CaZnMn(AsO4)2(OH)·H2O [P1, #1]
functional: r²SCAN+U
average Ca Bader charge: 1.68 e
average Zn Bader charge: 1.42 e
average Mn Bader charge: 1.90 e
average H Bader charge: 0.67 e
average As Bader charge: 2.83 e
average O Bader charge: -1.27 e

Pt5GeSi [P4/mmm, #123]
functional: r2SCAN
average Pt Bader charge: -0.50 e
average Ge Bader charge: 0.79 e
average Si Bader charge: 1.70 e

La4CoAu2 [C2/m, #12]
functional: r2SCAN
average La Bader charge: 1.18 e
average Co Bader charge: -1.57 e
average Au Bader charge: -1.57 e

C22H26CdN4O6 [C2, #5]
functional: r²SCAN+rVV10
average N Bader charge: -1.22 e
average H Bader charge: 0.15 e
average Cd Bader charge: 1.30 e
average C Bader charge: 0.33 e
average O Bader charge: -1.26 e

Ca5Au2Cd [I4/mcm, #140]
functional: r2SCAN
average Ca Bader charge: 1.28 e
average Au Bader charge: -1.95 e
average Cd Bader charge: -2.50 e

Cu3Si [Pmmm, #47]
functional: r2SCAN
average Cu Bader charge: -0.01 e
average Si Bader charge: 0.02 e

MgHf4Pd15 [P4/mmm, #123]
functional: r2SCAN
average Mg Bader charge: 1.60 e
average Hf Bader charge: 1.84 e
average Pd Bader charge: -0.60 e

BaSrNi4Sn2 [P-6m2, #187]
functional: r2SCAN
average Ba Bader charge: 1.21 e
average Sr Bader charge: 1.37 e
average Ni Bader charge: -0.51 e
average Sn Bader charge: -0.27 e